DFT results

LuNaCs2Cl6 (space group P-3m1) was studied in DFT-PBE, where its magnetic moment equals 0.0 μB/atom. Within DFT-r2SCAN, Ga2Mn2Ca (space group Immm) is found to have a magnetic moment of 0.0 μB/atom. Pt3Th3As4 (space group Imm2) was studied in r2SCAN+rVV10, where its magnetic moment equals 0.0 μB/atom. Within DFT-r2SCAN, zinc-blende ZnSe (space group F-43m) is found to have a magnetic moment of 0.0 μB/atom. Within r2SCAN+rVV10, GdTe2O5Cl (space group I4/mmm) is found to have a magnetic moment of 0.0 μB/atom. Within r2SCAN+U, Cr2LiCl6 (space group C2) is found to have a magnetic moment of 0.8 μB/atom. KNaTe (space group Pnma) was studied in DFT-HSE06, where its magnetic moment equals 0.0 μB/atom. Within DFT-r2SCAN, PtFeF6 (space group P-1) is found to have a magnetic moment of 0.5 μB/atom. Within DFT-PBE, V2CuSe4 (space group Fd-3m) is found to have a magnetic moment of 0.4 μB/atom. Within r2SCAN+rVV10, ZrCa3NaSe5 (space group P-1) (remark: the magnetic order is undecided) is found to have a magnetic moment of 0.0 μB/atom. K2C3O7 (space group P1) was studied in DFT-r2SCAN, where its magnetic moment equals 0.0 μB/atom. Within DFT-r2SCAN, HfBe2Ba2O6 (space group C222) is found to have a magnetic moment of 0.0 μB/atom. RhTeBr (space group C2/m) was studied in r2SCAN+rVV10, where its magnetic moment equals 0.0 μB/atom. Within DFT-r2SCAN, Rh4PtGa12 (space group Amm2) is found to have a magnetic moment of 0.0 μB/atom. NiFe2P (space group I-4) was studied in DFT-PBE, where its magnetic moment equals 0.9 μB/atom. NiHf2Te2 (space group I4/mmm) was studied in r2SCAN+rVV10, where its magnetic moment equals 0.0 μB/atom. Within r2SCAN+rVV10, Ag2BeBr4 (space group I-42m) is found to have a magnetic moment of 0.0 μB/atom. SnPtRhLuSi (space group P4/nmm) was studied in DFT-r2SCAN, where its magnetic moment equals 0.0 μB/atom. ordered Hf0.2Ti0.8Te2 (space group P-3m1) was studied in r2SCAN+D4, where its magnetic moment equals 0.0 μB/atom. Ir2TaHf3Ge2 (space group Amm2) was studied in DFT-PBE, where its magnetic moment equals 0.0 μB/atom. Within DFT-r2SCAN, PbRhMg2 (space group Fm-3m) is found to have a magnetic moment of 0.0 μB/atom. Within DFT-r2SCAN, SnAgLa (space group P63mc) is found to have a magnetic moment of 0.0 μB/atom. Pd5Li2F12 (space group R-3) was studied in DFT-r2SCAN, where its magnetic moment equals 0.0 μB/atom. Within DFT-r2SCAN, TiLaSrO4 (space group Cmcm) is found to have a magnetic moment of 0.0 μB/atom.